{"compound": "alpha-Bi2Se3", "method": "HSE06@PBE", "computed band-gap energy [eV]": 0.5, "observed": "band gap = 0.29 eV"}